DFT results

Calculations on GaZn₃Li₂ (R-3m, No. 166) with r²SCAN yield a volume of 16 Å³ per atom.